DFT results

At the hybrid DFT (HSE06) level, RbNaTcCl6 in P-31c shows a theoretical direct gap Eg^dir of 3.40 eV.